{"formula": "Sn2O(PO4)2", "sg": "Pnma, orthorhombic", "xc": "r2SCAN", "volume [Å³/atom]": 14.2}
{"formula": "Mg3(AsO4)2", "sg": "I-4", "xc": "r2SCAN", "volume [Å³/atom]": 11.2}
{"formula": "FrCr5S8", "sg": "C2/m, monoclinic", "xc": "r2SCAN", "volume [Å³/atom]": 19.5}
{"formula": "Pd5Sb", "sg": "C2/m", "xc": "r2SCAN", "volume [Å³/atom]": 15.7}
{"formula": "FrBrCl", "sg": "I4/mmm, tetragonal", "xc": "r2SCAN+rVV10", "volume [Å³/atom]": 41.6}
{"formula": "Ni4Ir2In2C", "sg": "P4/mmm, tetragonal", "xc": "r2SCAN", "volume [Å³/atom]": 12.8}
{"formula": "AgMg(CO3)2", "sg": "P-1", "xc": "r2SCAN", "volume [Å³/atom]": 10.4}
{"formula": "K2PtSeS", "sg": "Imm2, orthorhombic", "xc": "r2SCAN+rVV10", "volume [Å³/atom]": 25.0}
{"formula": "Cs2K5O2Cl3", "sg": "I4/mmm, tetragonal", "xc": "r2SCAN+rVV10", "volume [Å³/atom]": 29.6}
{"formula": "Sc5BTe4", "sg": "I4/m, tetragonal", "xc": "r2SCAN", "volume [Å³/atom]": 23.8}
{"formula": "Hf2RuSi2", "sg": "Immm", "xc": "r2SCAN", "volume [Å³/atom]": 16.2}
{"formula": "FeIrB", "sg": "Fdd2, orthorhombic", "xc": "r2SCAN", "volume [Å³/atom]": 11.7}